Relaxed structures from a DFT study of the aqueous cleavage of the Si-N bond of SiF3-NHSi(NH2)3 (a cluster model of silicon nitride) by water (helped by H3PO4); 3 further explicit waters

They can include metastable forms and fragments. Learned potentials proposed many of the starting structures.

The reactants' complex (3 F, 18 H, 4 N, 8 O, 1 P and 2 Si atoms, singlet), relaxed in B3LYP-D4 in a continuum of water:
36
pbc="F F F"
N 0.909 -2.05 -1.88
Si 1.449 -0.538 -1.3
N 2.713 0.16 -2.168
N 1.913 -0.914 0.43
N 0.203 0.625 -1.128
Si -0.132 1.949 -2.087
F -1.567 2.553 -1.764
F 0.899 3.159 -1.981
F -0.137 1.594 -3.642
O -1.562 -2.603 -0.459
O -1.525 0.572 1.213
P -1.195 -0.367 2.352
O -2.628 -0.768 2.97
O -0.586 -1.726 1.777
O -0.263 0.119 3.417
O -3.233 -0.418 -0.691
O -0.18 2.963 1.09
O 1.879 1.33 2.103
H 1.473 -2.877 -1.673
H 0.605 -2.092 -2.854
H 3.355 -0.407 -2.718
H 3.119 1.061 -1.921
H 2.048 -0.033 0.996
H 2.773 -1.471 0.506
H -0.428 0.517 -0.311
H -2.191 -1.879 -0.693
H -0.763 -2.447 -1.018
H -0.759 2.175 1.222
H -2.575 -1.341 3.753
H -1.029 -2.091 0.933
H -2.67 0.033 -0.015
H -3.147 0.12 -1.492
H -0.485 3.614 1.739
H 1.165 -1.429 0.932
H 1.328 2.018 1.668
H 1.224 0.891 2.695

The products' complex (3 F, 18 H, 4 N, 8 O, 1 P and 2 Si atoms, singlet), relaxed in B3LYP-D4 in a continuum of water:
36
pbc="F F F"
N 3.207 2.576 -1.916
Si 1.994 1.461 -1.648
N 1.481 1.203 0.076
N 0.573 1.72 -2.47
N 2.782 -0.157 -1.956
Si -2.024 0.465 2.806
F -2.897 -0.322 4.04
F -1.193 1.315 1.53
F -3.435 0.798 2.028
O -1.89 0.91 -1.033
O 0.978 -2.182 -1.892
P -0.005 -2.115 -0.754
O -0.26 -3.588 -0.226
O -1.45 -1.673 -1.259
O 0.422 -1.207 0.386
O -1.918 -3.514 1.837
O -1.251 -0.951 2.43
O -1.421 1.601 3.868
H 3.018 3.574 -1.979
H 4.196 2.375 -1.778
H 0.773 1.882 0.389
H 2.263 1.273 0.74
H 0.547 2.023 -3.441
H -0.345 1.457 -2.095
H 3.219 -0.185 -2.888
H -1.713 1.127 -0.089
H -2.798 1.199 -1.208
H 3.53 -0.391 -1.287
H -1.709 1.461 4.781
H -1.636 -0.686 -1.19
H -2.843 -3.574 1.55
H 1.038 0.232 0.222
H -0.906 -3.618 0.549
H -0.612 -0.94 1.669
H -1.8 -2.577 2.139
H 2.083 -0.97 -1.93

An intermediate (3 F, 18 H, 4 N, 8 O, 1 P and 2 Si atoms, singlet), relaxed in B3LYP-D4 in a continuum of water:
36
pbc="F F F"
N -2.893 -0.718 1.714
Si -1.389 -0.442 1.027
N -1.517 0.397 -0.579
N -0.621 0.926 1.952
N -0.257 -1.682 1.002
Si -0.323 -3.067 -0.047
F -1.797 -2.396 -0.698
F -1.168 -4.394 0.416
F 1.095 -3.706 0.604
O 2.91 -2.304 -1.903
O 3.111 1.942 -1.364
P 2.078 0.934 -0.643
O 1.654 1.662 0.608
O 1.002 0.526 -1.61
O 2.942 -0.323 -0.207
O -2.127 2.941 0.513
O 0.342 4.041 0.259
O 0.347 -3.131 -1.581
H -3.302 -1.65 1.718
H -3.6 0.01 1.799
H -1.893 1.361 -0.46
H -2.132 -0.115 -1.221
H -0.44 0.687 2.935
H -1.223 1.767 1.94
H 0.529 -1.626 1.648
H 2.95 -1.091 -0.869
H 3.507 -3.024 -1.646
H 3.429 1.63 -2.228
H 0.299 1.215 1.511
H -0.224 -2.79 -2.286
H -1.295 3.461 0.367
H -2.859 3.572 0.449
H 0.57 4.382 -0.619
H 0.866 3.207 0.354
H 1.995 -2.674 -1.811
H -0.566 0.475 -1.045

An intermediate (3 F, 18 H, 4 N, 8 O, 1 P and 2 Si atoms, singlet), relaxed in B3LYP-D4 in a continuum of water:
36
pbc="F F F"
N -1.441 -1.097 -1.704
Si -2.144 -0.436 -0.145
N -3.631 0.188 -0.594
N -2.232 -1.556 1.091
N -0.813 0.676 0.314
Si -0.719 2.475 -0.405
F -1.998 2.869 0.52
F -1.048 1.803 -1.86
F -0.659 3.997 -1.084
O 2.131 1.177 -2.67
O 3.231 -1.091 0.382
P 2.11 -1.853 -0.47
O 1.292 -2.737 0.584
O 1.171 -0.803 -1.048
O 2.784 -2.778 -1.424
O 2.11 0.807 1.91
O 0.42 -1.266 2.635
O 0.808 2.562 0.23
H -1.791 -2.038 -1.923
H -1.638 -0.508 -2.524
H -4.328 0.445 0.102
H -3.795 0.648 -1.487
H -1.455 -1.698 1.738
H -2.956 -2.267 1.153
H -0.765 0.744 1.338
H 2.766 0.752 -3.263
H 1.805 0.446 -2.089
H 2.868 -0.353 0.95
H 0.924 -2.219 1.358
H -0.388 -1.153 -1.612
H 2.666 1.279 2.549
H 0.074 0.204 0.028
H 0.991 -0.472 2.506
H 0.679 -1.637 3.492
H 1.689 1.498 1.346
H 1.283 3.394 0.076

An intermediate (3 F, 18 H, 4 N, 8 O, 1 P and 2 Si atoms, singlet), relaxed in B3LYP-D4 in a continuum of water:
36
pbc="F F F"
N -2.532 -0.339 -2.221
Si -1.516 -1.002 -0.823
N 0.039 -0.967 -1.575
N -1.969 -2.557 -0.368
N -1.868 0.158 0.375
Si -1.162 0.439 1.911
F -2.467 1.321 2.479
F -0.175 1.737 2.132
F -1.264 -0.599 3.164
O 0.322 -0.515 1.374
O 1.053 1.502 -1.8
P 2.08 1.927 -0.651
O 1.317 3.092 0.159
O 3.297 2.536 -1.252
O 2.244 0.734 0.274
O -1.538 2.302 -2.527
O 1.777 -2.039 2.857
O 3.932 -0.902 1.636
H -3.537 -0.318 -2.005
H -2.242 0.65 -2.432
H 0.776 -1.46 -1.067
H 0.059 -1.296 -2.544
H -1.687 -3.387 -0.884
H -2.745 -2.736 0.266
H -2.727 0.689 0.222
H 0.791 -1.161 2.007
H 1.076 0.007 0.904
H 0.673 0.556 -1.694
H 0.693 2.749 0.828
H -2.438 -0.882 -3.089
H -0.607 2.2 -2.236
H -1.948 2.872 -1.859
H 2.635 -1.712 2.476
H 1.729 -2.979 2.622
H 3.427 -0.231 1.115
H 4.505 -0.389 2.225
